DFT results

crystal & system & theory & remark & Al 2p3/2 binding energy shift with respect to Al bound to 3 C in gas-phase triethylaluminum [eV] & initial-state part of the Al 2p3/2 shift (relative to Al bonded to 3 C in gaseous AlEt3) [eV] & final-state (screening) part of the Al 2p3/2 shift (relative to Al bonded to 3 C in gaseous AlEt3) [eV] \\
\hline
hydroxylated α-Al$_{2}$O$_{3}$(0001) slab carrying 15.3 bridging OH groups per square nanometer of surface & Al atom (in C4H10Al; bonded to 2 C, and to 2 O of the surface) of the adsorbed product of the step O-H* + AlEt3 → O-AlEt2* + C2H6, adsorbed at an areal density of 0.73/nm² & r²SCAN ΔSCF on r²SCAN+rVV10 geometries & not checked against measurements; the product may have lower forms & -1.86 & -0.97 & -0.89 \\